Calculated properties

1. AgRu2Sc3 (P4/mmm): r2SCAN meta-GGA computed bandgap energy 0.00 eV
2. YRuRhSn (F-43m): r2SCAN meta-GGA Drude plasma frequency 2.11 eV, vF,rms 5.35 ×10⁵ m/s, ρλ 64.5 ×10⁻¹⁶ Ω m²
3. CaNb2O4 (Pbcm): r2SCAN meta-GGA K0 167 GPa
4. Ca2N2O11Ti6 (Cm): r2SCAN meta-GGA mh* (⊥ ab plane) 12 m_0, hole effective mass along a 14 m_0, hole effective mass along b 20 m_0
5. C12H8F6O3 (P-1): r²SCAN+rVV10 2p-projected electron count per F site in the occupied bands 5.2, DOS-weighted average of E − E_VBM over occupied F 2p states -6.35 eV
6. As6Ca3HfSc2 (C2/m): r2SCAN meta-GGA 3d-projected electron count per Sc site in the occupied bands 1.7, 5d-projected electron count per Hf site in the occupied bands 2.8, 4s-projected electron count per As site in the occupied bands 1.7, EF-referenced center of mass of the occupied As 4s partial DOS -9.80 eV, 4p-projected electron count per As site in the occupied bands 4.3, EF-referenced center of mass of the occupied As 4p partial DOS -1.65 eV
7. PrOs4As12 (Im-3): r2SCAN meta-GGA ΔEf -0.41 eV/atom
8. SrLaCuOsO6 (P1): r2SCAN meta-GGA effective electron mass at 6° to the a direction 2.6 m_0, conduction-band effective mass at 7° to the b direction 8.2 m_0, electron effective mass me* at 4° from the (001) normal 41 m_0
9. AgMnV2O7 (C2): r²SCAN+U electric field gradient Vzz at V 4.28 ×10²¹ V/m², ηQ(V) 0.17, magnitude of CQ(V) 5.38 MHz, highest V NQR frequency 1.15 MHz
10. SmMg2H7 (P41212): r2SCAN meta-GGA valence-band hole effective mass within the ab plane 1.6 m_0, effective mass of holes in the c direction 0.61 m_0
11. GaGeNb4 (P4/mcc): r2SCAN meta-GGA perceptual lightness L* 79, a* value 0.00, CIELAB b* 0.00, chroma (C*ab) 0.00
12. Tl3Er2SbS6 (C2/m): r²SCAN+rVV10 5p-projected electron count per Sb site in the occupied bands 2.2, 3p-projected electron count per S site in the occupied bands 4.7, DOS-weighted average of E − E_VBM over occupied S 3p states -2.67 eV